crystal & space group & system & method & γ$_{surf}$ [J/m2] \\
\hline
LaPtGeSi & P21/m & (110) surface, 9.0 Å film & PET-OMat-S (machine-learned potential) & 1.17 \\